A titanium dopant on a cobalt site in B2 CoFe (1 in 16) was studied in PET-OMat-S (machine-learned potential), where its substitution energy equals -0.24 eV. An arsenic dopant on a germanium site in GeOSr3 (No. 74) (1 in 8) was studied in SCAN+rVV10 (remark: doubtful: it includes the strain energy of another functional's geometry), where its substitution energy equals -0.80 eV. PdSbZr(001) (No. 62) (11.9 Å film) was studied in HSE, where its work function equals 3.72 eV. C substituting for N in U2N2Te (I4/mmm) (1 in 10) was studied in DFT-LDA (remark: doubtful: it includes the strain energy of another functional's geometry), where its substitution energy equals 3.01 eV. Within vdW-DF2, S3SeTaW (No. 6) is found to have a calculated band gap of 0.00 eV. Al5P4Sb (No. 82) was studied in SevenNet-0 (machine-learned potential), where its lowest optical phonon at the zone centre (negative if imaginary) equals 113.8 cm⁻¹. Al4Cr(101) (No. 87) (12.1 Å film) was studied in PBEsol+DMFT, where its largest lasting moment of a d shell in the paramagnet equals 2.444 μB and its largest instantaneous moment of a d shell equals 3.014 μB. A neutral Mg vacancy in Mg2In5Bi (Pbam) (32-atom cell) was studied in DFT-LDA, where its density of states within about 0.4 eV of the Fermi level equals 0.447 states/eV per atom.